{"formula": "tetragonal Ti-Mn-Rh-Al compound TiMnRhAl", "sg": "I-4m2", "xc": "r2SCAN meta-GGA", "Ti 3d PDOS per atom integrated over occupied states": 2.9, "Ti 3d-band center vs. VBM (occupied states) [eV]": -2.25, "Mn 3d PDOS per atom integrated over occupied states": 5.7, "Mn 3d-band center vs. VBM (occupied states) [eV]": -2.93, "Rh 4d PDOS per atom integrated over occupied states": 8.3, "Rh 4d-band center vs. VBM (occupied states) [eV]": -3.34}
{"formula": "tetragonal Y-Au-Ga compound YAuGa3", "sg": "I-4m2", "xc": "r2SCAN meta-GGA", "Ga 4p PDOS per atom integrated over occupied states": 2.4, "centroid of the occupied Ga 4p PDOS (EF = 0) [eV]": -3.92}